Computed values

OH-covered Cu2O(100) (5.6 bridging OH per nm²), a model for native Cu oxide, pentakis(dimethylamido)tantalum adsorbed, lateral cell area: 1.43 nm² by r2SCAN+rVV10 -> change in the cell's dipole moment on adsorption (positive if its positive end points outward) 0.22 e Å, ZPE correction to E_ads 0.00 eV, harmonic ΔS of adsorption at 250 °C and 1 bar -211 J/(mol K)
clean (111) surface of copper, acetylacetone (enol) adsorbed, lateral cell area: 0.88 nm² by r2SCAN+rVV10 -> change in the cell's dipole moment on adsorption (positive if its positive end points outward) 0.58 e Å, Φ(with adsorbate) − Φ(without adsorbate) -1.18 eV, ZPE correction to E_ads -0.01 eV, harmonic ΔS of adsorption at 250 °C and 1 bar -159 J/(mol K)
TiN (100), bare, WOCl4 adsorbed, lateral cell area: 1.16 nm² by r2SCAN+rVV10 -> change in the cell's dipole moment on adsorption (positive if its positive end points outward) -1.35 e Å, Φ(with adsorbate) − Φ(without adsorbate) 2.06 eV, ZPE correction to E_ads 0.03 eV, harmonic ΔS of adsorption at 250 °C and 1 bar -205 J/(mol K)
native-oxide model for ruthenium consisting of a disordered RuO2 layer on Ru(0001) with 3.8 OH per square nanometre, HfCl4 adsorbed, lateral cell area: 1.57 nm² by r2SCAN+rVV10 (remark: includes a change of the surface's moments; one patch of a glass that a learned potential made) -> change in the cell's dipole moment on adsorption (positive if its positive end points outward) -0.51 e Å, Φ(with adsorbate) − Φ(without adsorbate) 0.59 eV, ZPE correction to E_ads 0.03 eV, harmonic ΔS of adsorption at 250 °C and 1 bar -182 J/(mol K)
a-Al2O3 with a surface OH coverage of 7.2 per nm², tricarbonyl(2,3-dimethylbutadiene)ruthenium adsorbed, lateral cell area: 1.11 nm² by r2SCAN+rVV10 (remark: one patch of a glass that a learned potential made; the slab has a lower form) -> change in the cell's dipole moment on adsorption (positive if its positive end points outward) 0.12 e Å, ZPE correction to E_ads 0.03 eV, harmonic ΔS of adsorption at 250 °C and 1 bar -196 J/(mol K)
amorphous HfO2 with 6.7 OH per nm², H2O adsorbed on a full inhibitor layer of benzenethiol (bound by PhSH + OH* → C6H5S* + H2O; 4.2 per nm²), 1.19 nm² cell by r2SCAN+rVV10 (remark: one patch of a glass that a learned potential made) -> change in the cell's dipole moment on adsorption (positive if its positive end points outward) 0.01 e Å, ZPE correction to E_ads 0.11 eV, harmonic ΔS of adsorption at 250 °C and 1 bar -153 J/(mol K)
bare W(110), dicarbonyl(cyclopentadienyl)(ethyl)ruthenium adsorbed, 1.13 nm² cell by r2SCAN+rVV10 -> change in the cell's dipole moment on adsorption (positive if its positive end points outward) 0.70 e Å, Φ(with adsorbate) − Φ(without adsorbate) -1.14 eV, ZPE correction to E_ads -0.09 eV, harmonic ΔS of adsorption at 250 °C and 1 bar -249 J/(mol K)
clean p(2×2)-reconstructed Si(100) surface with asymmetric dimers, methylsilane adsorbed, lateral cell area: 1.18 nm² by r2SCAN+rVV10 -> change in the cell's dipole moment on adsorption (positive if its positive end points outward) 0.40 e Å, ZPE correction to E_ads 0.02 eV, harmonic ΔS of adsorption at 250 °C and 1 bar -140 J/(mol K)